tetragonal Ti2CN [I4_1/amd], diffusion of interstitial iron, an ordered alloy by RPBE on r²SCAN geometries (remark: not checked against measurements) -> migration barrier (along [100]) 0.30 eV, migration barrier (in all three dimensions) 0.97 eV, solution energy at the highest saddle (against bulk Fe) 6.11 eV
cubic TiN [Fm-3m], vacancy-mediated cadmium diffusion, on N's site, paired with a vacancy of N by r²SCAN (remark: not checked against measurements; activation energies built on it missed their lab check) -> migration barrier (in all three dimensions) 3.37 eV, top of the highest hop in which the guest moves (above the lowest guest-vacancy pair) 1.65 eV
hexagonal MoP [P-6m2], vacancy-mediated osmium diffusion, on P's site, paired with a vacancy of P by optB86b-vdW on r²SCAN geometries (remark: not checked against measurements; an upper bound; activation energies built on it missed their lab check) -> migration barrier (within the (001) plane) 2.29 eV, upper bound on the migration barrier (in all three dimensions) 3.51 eV, top of the highest hop in which the guest moves (above the lowest guest-vacancy pair) 1.87 eV
CdTe, diffusion of interstitial fluorine, path: the lowest for long-range travel, charge -1 by r²SCAN (remark: not checked against measurements) -> migration barrier 0.97 eV, migration volume (positive if pressure raises the barrier) -3.1 Å³, slope of the migration barrier with tensile biaxial strain in the (001) plane (minimum over orientations) -25 meV/%, slope of the migration barrier with tensile biaxial strain in the (001) plane (maximum over orientations) 20 meV/%, slope of the migration barrier with tensile strain under uniaxial stress along [110] (minimum over orientations) -40 meV/%, slope of the migration barrier with tensile strain under uniaxial stress along [110] (maximum over orientations) 16 meV/%
Ni2Si [Pnma], La migration by the vacancy mechanism, on Ni's site, paired with a vacancy of Ni, axes b < a < c by PBEsol on r²SCAN geometries (remark: not checked against measurements; the whole cell distorts, so it may depend on the cell's size; activation energies built on it missed their lab check) -> migration barrier (along [010]) 2.49 eV, upper bound on the migration barrier (in all three dimensions) 2.49 eV, top of the highest hop in which the guest moves (above the lowest guest-vacancy pair) 2.46 eV
tetragonal MoSi2 [I4/mmm], molybdenum vacancy by RPBE (remark: the same calculation in r2SCAN missed its lab check on diffusion in compounds; a lower path may exist; uses lower magnetic states in which it wasn't relaxed) -> migration barrier (in the basal plane) 5.30 eV, migration barrier (along c) 6.94 eV
tetragonal TiAl3 [I4/mmm], vacancy-mediated rhodium diffusion, starting from Rh on Al's site and a vacancy of Al, whose lowest pair has Rh moved to Ti's site by r²SCAN (remark: not checked against measurements; activation energies built on it missed their lab check) -> migration barrier (within the (001) plane) 1.59 eV, upper bound on the migration barrier (in all three dimensions) 2.16 eV, top of the highest hop in which the guest moves (above the lowest guest-vacancy pair) 1.59 eV
NbB2 [P6/mmm], Ni migration by the interstitial mechanism by RPBE on r²SCAN geometries (remark: not checked against measurements) -> migration barrier (within the (001) plane) 2.38 eV, migration barrier (in all three dimensions) 2.56 eV, solution energy at the highest saddle (against bulk Ni) 6.92 eV, energy of the true interstitial above the lowest form, where it takes a host atom's site 2.19 eV, migration barrier as a true interstitial, never resting on a host atom's site 0.19 eV
cubic ZrN [Fm-3m], diffusion of interstitial vanadium by RPBE on r²SCAN geometries (remark: not checked against measurements) -> migration barrier (in all three dimensions) 0.68 eV, solution energy at the highest saddle (against bulk V) 8.18 eV
hexagonal TaN [P-62m], vacancy-mediated sodium diffusion, on Ta's site, paired with a vacancy of Ta by PBEsol on r²SCAN geometries (remark: not checked against measurements; activation energies built on it missed their lab check) -> migration barrier (within the (001) plane) 4.10 eV, upper bound on the migration barrier (in all three dimensions) 4.53 eV, top of the highest hop in which the guest moves (above the lowest guest-vacancy pair) 1.35 eV
hexagonal TaB2 [P6/mmm], vacancy-mediated sodium diffusion, on Ta's site, paired with a vacancy of Ta by r²SCAN (remark: not checked against measurements; the ideal crystal is unstable in this method; a structure wasn't relaxed in its final electronic state; activation energies built on it missed their lab check) -> migration barrier (within the (001) plane) 6.66 eV, upper bound on the migration barrier (in all three dimensions) 8.78 eV, top of the highest hop in which the guest moves (above the lowest guest-vacancy pair) 3.48 eV
cubic Nb [Im-3m], diffusion of interstitial beryllium by RPBE on r²SCAN geometries (remark: not checked against measurements; activation energies built on it missed their lab check) -> migration barrier (in all three dimensions) 0.25 eV
hexagonal TaSi2 [P6_222], diffusion of interstitial indium by optB86b-vdW on r²SCAN geometries (remark: not checked against measurements) -> migration barrier (along [001]) 1.93 eV, migration barrier (in all three dimensions) 2.21 eV, solution energy at the highest saddle (against bulk In) 7.55 eV
diffusion of the pair of substitutional Cl and a vacancy on Ir sites along the Σ5 (310)[001] symmetric tilt grain boundary in CsCl-type IrAl by PBEsol (remark: not checked against measurements; a path might leave an antisite behind; a lower path may exist) -> migration barrier (along [1-30]) 5.29 eV, migration barrier in the easiest direction minus the bulk's -2.12 eV, migration barrier in the easiest direction minus the bulk's, plus the segregation energy -3.41 eV
hexagonal HfB2 [P6/mmm], diffusion of interstitial niobium by PBEsol on r²SCAN geometries (remark: not checked against measurements) -> migration barrier (within the (001) plane) 1.50 eV, migration barrier (in all three dimensions) 1.72 eV, energy of the true interstitial above the lowest form, where it takes a host atom's site 0.65 eV, migration barrier as a true interstitial, never resting on a host atom's site 0.85 eV
Zr [P63/mmc], Y migration by the vacancy mechanism, on Zr's site, paired with a vacancy of Zr by RPBE on r²SCAN geometries (remark: not checked against measurements) -> migration barrier (within the (001) plane) 0.68 eV, upper bound on the migration barrier (in all three dimensions) 0.72 eV, top of the highest hop in which the guest moves (above the lowest guest-vacancy pair) 0.41 eV, solute-vacancy binding energy (positive if they attract) 0.14 eV
NbAl3 [I4/mmm], Ni migration by the vacancy mechanism, on Al's site, paired with a vacancy of Al by PBEsol on r²SCAN geometries (remark: not checked against measurements; activation energies built on it missed their lab check) -> migration barrier (within the (001) plane) 1.81 eV, upper bound on the migration barrier (in all three dimensions) 1.82 eV, top of the highest hop in which the guest moves (above the lowest guest-vacancy pair) 1.81 eV
tetragonal Ru2Al3 [I4/mmm], vacancy-mediated gallium diffusion, on Ru's site, paired with a vacancy of Ru by RPBE on r²SCAN geometries (remark: not checked against measurements; an upper bound; activation energies built on it missed their lab check) -> migration barrier (within the (001) plane) 3.09 eV, upper bound on the migration barrier (in all three dimensions) 5.92 eV, top of the highest hop in which the guest moves (above the lowest guest-vacancy pair) 2.11 eV
tetragonal Ta4N5 [I4/m], diffusion of interstitial gold by PBEsol on r²SCAN geometries (remark: not checked against measurements; a lower, disordered structure isn't counted) -> migration barrier (along [001]) 4.27 eV, upper bound on the migration barrier (in all three dimensions) 4.84 eV, solution energy at the highest saddle (against bulk Au) 10.14 eV
diffusion of the pair of substitutional Zn and a vacancy on Ni sites in bulk CsCl-type NiAl by PBEsol (remark: not checked against measurements) -> migration barrier 2.68 eV
3C-SiC, diffusion of interstitial potassium, path: the lowest for long-range travel, charge +1 by HSE06 (remark: a change of spin could lower the barrier; not checked against measurements) -> migration barrier 1.65 eV, migration volume (positive if pressure raises the barrier) 3.2 Å³, slope of the migration barrier with tensile biaxial strain in the (001) plane (minimum over orientations) -75 meV/%, slope of the migration barrier with tensile biaxial strain in the (001) plane (maximum over orientations) -31 meV/%, slope of the migration barrier with tensile strain under uniaxial stress along [110] (minimum over orientations) -102 meV/%, slope of the migration barrier with tensile strain under uniaxial stress along [110] (maximum over orientations) 69 meV/%
TiSi [Pnma], Al migration by the interstitial mechanism, axes b < c < a by RPBE on r²SCAN geometries (remark: not checked against measurements) -> migration barrier (along [100]) 2.09 eV, migration barrier (in all three dimensions) 2.19 eV, solution energy at the highest saddle (against bulk Al) 6.06 eV, energy of the true interstitial above the lowest form, where it takes a host atom's site 0.54 eV, migration barrier as a true interstitial, never resting on a host atom's site 1.66 eV
rhombohedral perovskite LaAlO3, diffusion of interstitial ruthenium, path: the lowest for long-range travel, charge +1 by HSE06 (remark: an unconfirmed saddle; not checked against measurements) -> migration barrier 2.50 eV
cubic Au [Fm-3m], vacancy-mediated hafnium diffusion, on Au's site, paired with a vacancy of Au by r²SCAN (remark: not checked against measurements) -> migration barrier (in all three dimensions) 1.44 eV, top of the highest hop in which the guest moves (above the lowest guest-vacancy pair) 1.44 eV, solute-vacancy binding energy (positive if they attract) 0.07 eV